Simulation summary

[DFT (PBE)] intermetallic ZrCd3 in Pm-3m: C44 = 51.03 GPa, Poisson's ratio (Hill) = 0.319, aggregate compressional wave velocity VP = 3.807 km/s, transverse elastic wave velocity in the polycrystal = 1.961 km/s, Debye temperature (elastic) = 234.7 K
[MACE-MPA-0 (machine-learned potential)] ordered Mg0.4Zn0.6O in R3m: C44 = 38.43 GPa, Poisson's ratio (Hill) = 0.341, aggregate compressional wave velocity VP = 6.496 km/s, transverse elastic wave velocity in the polycrystal = 3.191 km/s, Debye temperature (elastic) = 461.9 K
[MACE-MPA-0 (machine-learned potential)] potassium lanthanum tin oxide (KLaSn2O6) in P4/mmm: C44 = 72.85 GPa, Poisson's ratio (Hill) = 0.266, aggregate compressional wave velocity VP = 6.463 km/s, transverse elastic wave velocity in the polycrystal = 3.652 km/s, Debye temperature (elastic) = 504.0 K
[r²SCAN+rVV10] Rh: C44 = 202.7 GPa [observed: C44 184 GPa (fcc, 300 K)]
[PET-OMat-S (machine-learned potential)] zirconium nitride (ZrN) in P63/mmc: C44 = 112.6 GPa, Poisson's ratio (Hill) = 0.249, aggregate compressional wave velocity VP = 7.602 km/s, transverse elastic wave velocity in the polycrystal = 4.394 km/s, Debye temperature (elastic) = 631.7 K [observed: ZrN (Fm-3m): Poisson's ratio 0.25, Debye temperature 515 K (calorimetric)]
[PET-OMAD-S (machine-learned potential)] Cd2ZnSe2Te in P3m1: C44 = 14.12 GPa, Poisson's ratio (Hill) = 0.349, aggregate compressional wave velocity VP = 3.578 km/s, transverse elastic wave velocity in the polycrystal = 1.724 km/s, Debye temperature (elastic) = 189.9 K
[DFT-LDA] B1 InP: C44 = 31.56 GPa, Poisson's ratio (Hill) = 0.289, aggregate compressional wave velocity VP = 4.947 km/s, transverse elastic wave velocity in the polycrystal = 2.696 km/s, Debye temperature (elastic) = 329.7 K [observed: InP (F-43m): Poisson's ratio 0.36, longitudinal speed of sound 5.13 km/s, transverse speed of sound 3.08 km/s, Debye temperature 425 K]
[PET-OMat-S (machine-learned potential)] potarite (HgPd): C44 = 45.48 GPa, Poisson's ratio (Hill) = 0.371, aggregate compressional wave velocity VP = 3.320 km/s, transverse elastic wave velocity in the polycrystal = 1.502 km/s, Debye temperature (elastic) = 192.1 K
[DFT-LDA] LiPbI3 in Pm-3m: C44 = 1.82 GPa, Poisson's ratio (Hill) = 0.351
[revPBE+D3(BJ)] Al in Fm-3m: C44 = 52.75 GPa [observed: C44 28.5 GPa (fcc)]
[PET-OMAD-S+D3(BJ) (machine-learned potential)] ordered AlTe0.5Se0.5 in R3m: C44 = 10.65 GPa
[SevenNet-l3i5 (machine-learned potential)] neodymium iron cobalt germanide (NdFeCoGe2) in I-4m2: C44 = 56.85 GPa
[SevenNet-0 (machine-learned potential)] Zr4HfC2P3 in R-3m: C44 = 116.0 GPa, Poisson's ratio (Hill) = 0.271, aggregate compressional wave velocity VP = 6.187 km/s, transverse elastic wave velocity in the polycrystal = 3.470 km/s, Debye temperature (elastic) = 454.3 K
[MACE-MPA-0 (machine-learned potential)] ZrVSiN in R3m: C44 = 50.49 GPa, Poisson's ratio (Hill) = 0.365, aggregate compressional wave velocity VP = 5.566 km/s, transverse elastic wave velocity in the polycrystal = 2.568 km/s, Debye temperature (elastic) = 360.6 K
[SevenNet-l3i5 (machine-learned potential)] ordered ScIn0.5Ga0.5O3 in R3: C44 = 67.49 GPa, Poisson's ratio (Hill) = 0.325, aggregate compressional wave velocity VP = 7.103 km/s, transverse elastic wave velocity in the polycrystal = 3.616 km/s, Debye temperature (elastic) = 529.7 K
[PET-OMat-S (machine-learned potential)] ordered Ga0.8Al0.2P0.4Sb0.6 in R3m: C44 = 28.53 GPa, Poisson's ratio (Hill) = 0.252, calculated Vickers hardness (empirical relation) = 4.743 GPa, aggregate compressional wave velocity VP = 4.530 km/s, transverse elastic wave velocity in the polycrystal = 2.608 km/s, Debye temperature (elastic) = 289.7 K
[PET-OMAD-S (machine-learned potential)] hafnium molybdenum nitride (Hf2Mo3N5) in R-3m: C44 = 165.7 GPa, Poisson's ratio (Hill) = 0.411, aggregate compressional wave velocity VP = 5.619 km/s, transverse elastic wave velocity in the polycrystal = 2.188 km/s, Debye temperature (elastic) = 337.8 K
[SevenNet-0 (machine-learned potential)] wurtzite ZnTe in P63mc: C44 = 13.74 GPa, Poisson's ratio (Hill) = 0.338, aggregate compressional wave velocity VP = 3.414 km/s, transverse elastic wave velocity in the polycrystal = 1.688 km/s, Debye temperature (elastic) = 182.4 K [observed: ZnTe (F-43m): Poisson's ratio 0.31, longitudinal speed of sound 3.8 km/s (298 K); ZnTe (zincblende, F-43m): Debye temperature 223 K (from elastic constants, low-temperature limit)]
[MACE-MPA-0 (machine-learned potential)] scandium aluminum oxide (ScAlO3) in R3m: C44 = 121.8 GPa, Poisson's ratio (Hill) = 0.285, aggregate compressional wave velocity VP = 9.250 km/s, transverse elastic wave velocity in the polycrystal = 5.071 km/s, Debye temperature (elastic) = 766.0 K [observed: ScAlO3 (Pnma): longitudinal speed of sound 9.25 km/s (polycrystal, bulk density 4.15 g/cm3); ScAlO3 (perovskite, Pnma): transverse speed of sound 5.72 km/s (isotropic aggregate)]
[MEAM (force field)] FeCo4Ni3 in P3m1: C44 = 77.28 GPa, Poisson's ratio (Hill) = 0.315, aggregate compressional wave velocity VP = 6.091 km/s, transverse elastic wave velocity in the polycrystal = 3.163 km/s, Debye temperature (elastic) = 472.3 K
[DFT (PBEsol)] zincblende SnC: C44 = 119.0 GPa, Poisson's ratio (Hill) = 0.231, calculated Vickers hardness (empirical relation) = 13.32 GPa, aggregate compressional wave velocity VP = 6.087 km/s, transverse elastic wave velocity in the polycrystal = 3.599 km/s, Debye temperature (elastic) = 471.7 K
[PET-OMat-S (machine-learned potential)] chromium nickel phosphide (CrNiP2) in P-3m1: C44 = 145.6 GPa, Poisson's ratio (Hill) = 0.306, aggregate compressional wave velocity VP = 6.672 km/s, transverse elastic wave velocity in the polycrystal = 3.526 km/s, Debye temperature (elastic) = 504.9 K
[PET-MAD-S 1.6 (machine-learned potential)] indium gallium arsenide (In2GaAs3) in I-4m2, lattice fixed to that of In2GaP3: C44 = 40.08 GPa, Poisson's ratio (Hill) = 0.360, aggregate compressional wave velocity VP = 4.651 km/s, transverse elastic wave velocity in the polycrystal = 2.178 km/s, Debye temperature (elastic) = 253.8 K
[PET-OMat-S (machine-learned potential)] lithium sodium copper telluride (LiNa2CuTe2) in P-6m2: C44 = 11.34 GPa